Simulation summary

formula; symmetry; case; functional; remark; result; experiment
Mg4Pt2Ag; R-3m; Cu substituting for Ag, 1 in 4; SevenNet-l3i5 (machine-learned potential); -; substitutional energy 0.2 eV; -
Pt2Pd; I4/mmm; (110) surface, 5.9 Å thin film; MS-B86bl; -; E_vac − E_F 5.3 eV; -
NaNi2In2; P-1; -; DFT (PBEsol); -; V/N 19 Å3/atom; -
stibnite Sb2S3; -; Ni dopant on a Sb site (Ni_Sb) (5-fold site), 1 out of 16; rVV10; -; substitutional energy 1.2 eV; -
Pd3Te2; Cmcm; Cd substituting for Pd (9-fold site), 16.7% Cd; r2SCAN meta-GGA; -; "lattice parameter along the a axis 4.072 angstrom; unit-cell parameter b 12.88 angstrom; avg. dopant–NN distance (9 neighbors) 2.997 angstrom; relative change in volume per atom 5.699 %"; -
VPt4S3Se7; Cm; sheet, 2 layers; r2SCAN+D3(BJ); -; magnetic moment 0.1 μ_B/atom; -
trigonal SbI3; -; Te dopant on an I site (Te_I), 1 out of 24; DFT-LDA; -; "theoretical largest spacing between adjacent energy levels near the Fermi level 1.772 eV; theoretical HOMO-LUMO energy gap ΔE_HL 0.064 eV"; undoped SbI3 (R-3): band gap = 2.3 eV
Cs2Ag2ZrS3Se; P1; neutral O at an interstitial site (O_i), 36-site supercell; HSE06 hybrid DFT; -; "theoretical largest spacing between adjacent energy levels near the Fermi level 3.032 eV; theoretical HOMO-LUMO energy gap ΔE_HL 3.032 eV"; -
Au2ZnGa2; P-3m1; (0001) surface, 15.8 Å thin film; r2SCAN meta-GGA; -; surface energy γ 0.6 J/m²; -
B2 VRu; Pm-3m; Cr dopant on a vanadium site (Cr_V), 25% Cr doping; DFT (PBEsol); -; "lattice parameter along the a axis 2.968 angstrom; avg. dopant–NN distance (8 neighbors) 2.571 angstrom; relative change in volume per atom -0.216 %"; -
SrBiAs; Cmcm; (001) surface, 4.3 Å thin film; SG4; doubtful; density of electronic states g(E) within roughly 0.2 eV on either side of the Fermi level 0.972 states/eV per atom; -
SrO2; Cmcm; (100) surface, 5.2 Å film; DFT (PBEsol); -; electron affinity 1.5 eV; -
L12 Fe3Pt; Pm-3m; Na substituting for Fe, 1 in 24; HSE06 hybrid DFT; doubtful: the cells may differ in a second way, such as a distortion that only some of them made, so their differences needn't come from the stated change; "density of electronic states g(E) within roughly 0.4 eV on either side of the Fermi level 0.351 states/eV per atom; spin polarization ratio near the Fermi energy -51.16 %; total magnetization of the cell 74.74 μ_B; largest atomic spin magnetic moment 3.460 μ_B"; -
W2AlGaSe8; Cm; -; revTPSS; -; mixing energy relative to WAlSe4 and WGaSe4 in the C2/m structure 0.593 meV/atom; -
Nb5Te; C2/m; Se dopant on a Te site (Se_Te), 1 out of 4; optB88-vdW; doubtful: it includes the strain energy of another functional's geometry; substitutional energy -0.4 eV; -
Co4ZnGa3; R-3m; -; HISS; doubtful: the cells may be in different spin or electronic states, so their differences needn't come from the stated change; density of electronic states g(E) within roughly 0.2 eV on either side of the Fermi level 0.160 states/eV per atom; -
VTa2NbC4; R-3m; (11-20) surface, 7.7 Å thin film; HSE12; doubtful: it includes the strain energy of another functional's geometry; surface energy γ 3.5 J/m²; -
InSbO3; R3m; -; DFT (PBEsol); -; theoretical band gap 2.7 eV; -
Hf2NiSi2; C2/m; neutral Ni vacancy (V_Ni), 30-site supercell; r2SCAN meta-GGA; -; "mean radial shift ⟨Δr⟩ of the defect's first neighbours (negative if inward) -0.049 angstrom; greatest distance moved by any host atom 0.110 angstrom"; -
LaSnSbO6; P312; -; DFT (PBEsol); -; bulk modulus B_0 137 GPa; -
Ti4VGe3; I4/mcm; (101) surface, 8.8 Å thin film; DFT-LDA; -; E_vac − E_F 3.9 eV; -
MoRu2Al; P4/mmm; (110) surface, 4.2 Å thin film; DFT (PBEsol); -; E_vac − E_F 4.8 eV; -
AgCu2; I4/mmm; (110) surface, 9.6 Å thin film; DFT (PBEsol); -; E_vac − E_F 4.5 eV; -
Hf2Mn3Fe; P63/mmc; (10-10) surface, 4.2 Å thin film; PET-OMat-S (machine-learned potential); -; surface energy γ 2.3 J/m²; -